Computed values

With DFT (r2SCAN), we obtain for La2TeO6 (space group P212121) a mean Bader basin volume (La) of 18.9 Å³, a mean Bader basin volume (Te) of 8.6 Å³ and a mean Bader basin volume (O) of 15.0 Å³.
With r2SCAN+rVV10, we obtain for RuBrCl6 (space group C2/c) a mean Bader basin volume (Ru) of 12.0 Å³, a mean Bader basin volume (Br) of 28.2 Å³ and a mean Bader basin volume (Cl) of 28.3 Å³.
Calculations on SrNi4In (space group F-43m) with DFT (r2SCAN) yield a mean Bader basin volume (Sr) of 15.1 Å³, a mean Bader basin volume (Ni) of 14.2 Å³ and a mean Bader basin volume (In) of 18.7 Å³.
With DFT (r2SCAN), we obtain for Y5Au2Sn (space group No. 140) a mean Bader basin volume (Y) of 18.9 Å³, a mean Bader basin volume (Au) of 35.3 Å³ and a mean Bader basin volume (Sn) of 45.6 Å³.
Calculations on Sc2ZrAs (space group Cmcm) with DFT (r2SCAN) yield a mean Bader basin volume (Sc) of 13.4 Å³, a mean Bader basin volume (Zr) of 25.2 Å³ and a mean Bader basin volume (As) of 32.0 Å³.
Calculations on B3N3H3F3 (space group No. 167) with r2SCAN+rVV10 yield a mean Bader basin volume (B) of 1.7 Å³, a mean Bader basin volume (N) of 17.6 Å³, a mean Bader basin volume (H) of 3.4 Å³ and a mean Bader basin volume (F) of 16.7 Å³.
With DFT (r2SCAN), we obtain for Sc4Pd3Ga16 (space group No. 123) a mean Bader basin volume (Sc) of 11.9 Å³, a mean Bader basin volume (Pd) of 19.5 Å³ and a mean Bader basin volume (Ga) of 17.9 Å³.
With DFT (r2SCAN), we obtain for Sr4Sn2N (space group No. 141) a mean Bader basin volume (Sr) of 21.1 Å³, a mean Bader basin volume (Sn) of 50.5 Å³ and a mean Bader basin volume (N) of 20.7 Å³.
Calculations on Na5Dy4Si4O16F (space group No. 82) with DFT (r2SCAN) yield a mean Bader basin volume (Na) of 8.5 Å³, a mean Bader basin volume (Dy) of 12.8 Å³, a mean Bader basin volume (Si) of 2.7 Å³, a mean Bader basin volume (O) of 15.2 Å³ and a mean Bader basin volume (F) of 11.5 Å³.
Calculations on SrPF (space group Cmcm) with DFT (r2SCAN) yield a mean Bader basin volume (Sr) of 17.0 Å³, a mean Bader basin volume (P) of 26.6 Å³ and a mean Bader basin volume (F) of 13.9 Å³.
Calculations on Mg3InGa7 (space group Cmcm) with DFT (r2SCAN) yield a mean Bader basin volume (Mg) of 7.9 Å³, a mean Bader basin volume (In) of 30.8 Å³ and a mean Bader basin volume (Ga) of 23.7 Å³.
Calculations on Y3SnN2 (space group No. 194) with DFT (r2SCAN) yield a mean Bader basin volume (Y) of 14.7 Å³, a mean Bader basin volume (Sn) of 34.8 Å³ and a mean Bader basin volume (N) of 16.5 Å³.
With DFT (r2SCAN), we obtain for CdO (space group P63/m) a mean Bader basin volume (Cd) of 20.0 Å³ and a mean Bader basin volume (O) of 16.6 Å³.
Calculations on La2Rh4PdGe3 (space group P-4m2) with DFT (r2SCAN) yield a mean Bader basin volume (La) of 20.6 Å³, a mean Bader basin volume (Rh) of 19.5 Å³, a mean Bader basin volume (Pd) of 18.2 Å³ and a mean Bader basin volume (Ge) of 16.3 Å³.
With DFT (r2SCAN), we obtain for Nb3Ga2N (space group No. 213) a mean Bader basin volume (Nb) of 14.5 Å³, a mean Bader basin volume (Ga) of 16.1 Å³ and a mean Bader basin volume (N) of 10.1 Å³.
With DFT (r2SCAN), we obtain for CePd2In (space group No. 194) a mean Bader basin volume (Ce) of 20.9 Å³, a mean Bader basin volume (Pd) of 21.9 Å³ and a mean Bader basin volume (In) of 21.2 Å³.
Calculations on YGeSbO5 (space group No. 61) with DFT (r2SCAN) yield a mean Bader basin volume (Y) of 12.3 Å³, a mean Bader basin volume (Ge) of 7.8 Å³, a mean Bader basin volume (Sb) of 19.0 Å³ and a mean Bader basin volume (O) of 14.2 Å³.
Calculations on Zr4InSnN2 (space group No. 187) with DFT (r2SCAN) yield a mean Bader basin volume (Zr) of 14.7 Å³, a mean Bader basin volume (In) of 27.6 Å³, a mean Bader basin volume (Sn) of 27.2 Å³ and a mean Bader basin volume (N) of 12.7 Å³.
With DFT (r2SCAN), we obtain for ErAuSn (space group No. 186) a mean Bader basin volume (Er) of 16.7 Å³, a mean Bader basin volume (Au) of 27.2 Å³ and a mean Bader basin volume (Sn) of 25.1 Å³.
With DFT (r2SCAN), we obtain for BaCa2LaAu (space group No. 123) a mean Bader basin volume (Ba) of 45.1 Å³, a mean Bader basin volume (Ca) of 22.9 Å³, a mean Bader basin volume (La) of 54.6 Å³ and a mean Bader basin volume (Au) of 62.4 Å³.
Calculations on Li2USe3 (space group No. 12) with DFT (r2SCAN) yield a mean Bader basin volume (Li) of 4.1 Å³, a mean Bader basin volume (U) of 20.4 Å³ and a mean Bader basin volume (Se) of 36.4 Å³.
With DFT (r2SCAN), we obtain for HfRhPtZn (space group No. 216) a mean Bader basin volume (Hf) of 12.0 Å³, a mean Bader basin volume (Rh) of 18.1 Å³, a mean Bader basin volume (Pt) of 21.1 Å³ and a mean Bader basin volume (Zn) of 11.6 Å³.
Calculations on Au3InAl (space group P21/m) with DFT (r2SCAN) yield a mean Bader basin volume (Au) of 23.3 Å³, a mean Bader basin volume (In) of 18.9 Å³ and a mean Bader basin volume (Al) of 6.3 Å³.
With r2SCAN+U+rVV10, we obtain for RbKMnCl6 (space group No. 149) a mean Bader basin volume (Rb) of 29.2 Å³, a mean Bader basin volume (K) of 21.1 Å³, a mean Bader basin volume (Mn) of 8.4 Å³ and a mean Bader basin volume (Cl) of 33.1 Å³.
Calculations on Fe3O(TeO3)3Cl (space group No. 14) with r2SCAN+U yield a mean Bader basin volume (Fe) of 7.7 Å³, a mean Bader basin volume (Te) of 18.3 Å³, a mean Bader basin volume (Cl) of 29.1 Å³ and a mean Bader basin volume (O) of 13.7 Å³.
With DFT (r2SCAN), we obtain for cubic Hf3N4 (space group No. 220) a mean Bader basin volume (Hf) of 10.0 Å³ and a mean Bader basin volume (N) of 11.4 Å³.
Calculations on C40H24S2 (space group No. 2) with r2SCAN+rVV10 yield a mean Bader basin volume (C) of 10.9 Å³, a mean Bader basin volume (H) of 6.7 Å³ and a mean Bader basin volume (S) of 23.5 Å³.
Calculations on InVO4 (space group Cmcm) with DFT (r2SCAN) yield a mean Bader basin volume (In) of 11.6 Å³, a mean Bader basin volume (V) of 7.7 Å³ and a mean Bader basin volume (O) of 15.5 Å³.
Calculations on MnZn2H5 (space group No. 44) with DFT (r2SCAN) yield a mean Bader basin volume (Mn) of 9.7 Å³, a mean Bader basin volume (Zn) of 12.2 Å³ and a mean Bader basin volume (H) of 5.9 Å³.
Calculations on Sr2GaNbO6 (space group No. 12) with DFT (r2SCAN) yield a mean Bader basin volume (Sr) of 15.6 Å³, a mean Bader basin volume (Ga) of 6.8 Å³, a mean Bader basin volume (Nb) of 8.6 Å³ and a mean Bader basin volume (O) of 12.7 Å³.
With DFT (r2SCAN), we obtain for Pa4PuO10 (space group No. 166) a mean Bader basin volume (Pa) of 16.0 Å³, a mean Bader basin volume (Pu) of 17.1 Å³ and a mean Bader basin volume (O) of 12.3 Å³.
Calculations on Ba6AgAu2P (space group No. 146) with DFT (r2SCAN) yield a mean Bader basin volume (Ba) of 39.7 Å³, a mean Bader basin volume (Ag) of 54.8 Å³, a mean Bader basin volume (Au) of 54.2 Å³ and a mean Bader basin volume (P) of 45.5 Å³.